[r2SCAN] non-crystalline B0.55Al0.26Y0.19Ox (remark: a learned potential made the glass): zero-frequency dielectric constant = 8.300